We ran DFT (r2SCAN) on half-Heusler MnNiSb (F-43m) and found that its energy released on N₂ uptake is 1.09 eV per molecule and its N₂ uptake by weight in the first reaction step is 6.0 %.